CuGa2AsS2 in I-4m2, #119, temp. 300 K by DFT (r2SCAN) → median heat-carrier MFP 150 nm, median heat-carrier speed 2.6 km/s, κ-weighted median phonon relaxation time 50 ps
Ag2MgMnO4 in P2/m, #10, temp. 600 K by r²SCAN+U → median heat-carrier MFP 15 nm, median heat-carrier speed 3.9 km/s, κ-weighted median phonon relaxation time 4.1 ps
PbZr3O8 in I-42m, #121, temp. 300 K by DFT (r2SCAN) → median heat-carrier MFP 1.2 nm, median heat-carrier speed 2.5 km/s, κ-weighted median phonon relaxation time 0.42 ps
TiSnGeO6 in P-31c, at 300 K by DFT (r2SCAN) → median heat-carrier MFP 89 nm, median heat-carrier speed 4.1 km/s, κ-weighted median phonon relaxation time 15 ps
ZnAl2Se4 in I-4, at 600 K by DFT (r2SCAN) → median heat-carrier MFP 57 nm, median heat-carrier speed 2.4 km/s, κ-weighted median phonon relaxation time 22 ps
SrUP2S8 in P42/mbc, #135, temp. 600 K by r²SCAN+rVV10 → median heat-carrier MFP 29 nm, median heat-carrier speed 2.0 km/s, κ-weighted median phonon relaxation time 13 ps
AgNiPd2O6 in C2/m, at 300 K by r²SCAN+U → median heat-carrier MFP 11 nm, median heat-carrier speed 3.1 km/s, κ-weighted median phonon relaxation time 3.4 ps
Cr2Se3 in P-31c, #163, temp. 600 K by DFT (r2SCAN) → median heat-carrier MFP 24 nm, median heat-carrier speed 2.4 km/s, κ-weighted median phonon relaxation time 9.0 ps
Cu2CdSiTe2S2 in Fmm2, #42, temp. 300 K by DFT (r2SCAN) → median heat-carrier MFP 67 nm, median heat-carrier speed 1.9 km/s, κ-weighted median phonon relaxation time 31 ps
BaGd2S4 in Pnma, at 600 K by r²SCAN+rVV10 → median heat-carrier MFP 18 nm, median heat-carrier speed 2.2 km/s, κ-weighted median phonon relaxation time 7.6 ps
La(CN2)F in P21/m, #11, temp. 300 K by DFT (r2SCAN) → median heat-carrier MFP 18 nm, median heat-carrier speed 2.8 km/s, κ-weighted median phonon relaxation time 5.9 ps
CaAl2Te4 in P4/nbm, #125, temp. 600 K by r²SCAN+rVV10 → median heat-carrier MFP 8.5 nm, median heat-carrier speed 1.9 km/s, κ-weighted median phonon relaxation time 4.2 ps